## Cd₂HgS₂Se in Cmc2₁
r2SCAN+rVV10 results
electron effective mass me* along the c direction: 0.10 mₑ
conduction-band effective mass along a: 0.10 mₑ
electron effective mass me* along the b direction: 0.11 mₑ